First-principles data

With transition-state theory on HSE06-D3(BJ)//r2SCAN+rVV10 (no better than guessing on published processes), we obtain for the initial uptake of tricarbonyl(trimethylenemethane)ruthenium after the inhibitor bis(dimethylamino)dimethylsilane (100 Pa; a full layer wherever it stays) on Cu2O(100) with 5.6 bridging OH per nm² (a model of copper's native oxide) versus methylated amorphous SiO2 (a model of SiOCH), with 2.8 Si-CH3 and 1.4 OH per nm² (precursor at 10 Pa) (remark: r2SCAN+rVV10 missed its lab check on sticking probabilities; first steps on ideal surfaces, not a film's selectivity; one patch of a glass that a learned potential made; the limits are for a further step that takes 1 s or no time; the slab may have a lower form; this approach missed its lab check on selectivity; uptake on SiOCH may be too high; uptake on oxidised Cu is rough) a lower limit of log10 of the uptake rate on oxidised Cu over that on SiOCH (150 °C) of 6.3, a lower limit of log10 of the uptake rate on oxidised Cu over that on SiOCH (250 °C) of 3.8, a lower limit of log10 of the uptake rate on oxidised Cu over that on SiOCH (350 °C) of 2.5, a upper limit of log10 of the uptake rate on oxidised Cu over that on SiOCH (150 °C) of 13.3, a upper limit of log10 of the uptake rate on oxidised Cu over that on SiOCH (250 °C) of 10.7 and a upper limit of log10 of the uptake rate on oxidised Cu over that on SiOCH (350 °C) of 8.9.